| Compound | Space group | Case | Method | Result |
|---|---|---|---|---|
| CoIr | R-3m, no. 166 | -2.4% biaxial strain in (0001), no Poisson relaxation | PBEsol | net magnetic moment 0.00 μB per atom |
| SSe2Zn3 | I-4m2, no. 119 | under uniaxial strain of -3% in the [001] direction | Stillinger-Weber (force field) | lowest optical phonon at the zone centre (negative if imaginary) 93.18 cm⁻¹ |
| Sn2NbMo2S10 | P-3m1 | - | r2SCAN | density of states within about 0.4 eV of the Fermi level 0.386 states/eV per atom |
| cubic SrTiO3 | Pm-3m | +1.5% biaxial strain in the (001) plane, other dimensions held | PBEsol | energy relative to the unstrained cell 6.681 meV/atom; mean in-plane stress, positive in tension 6.186 GPa |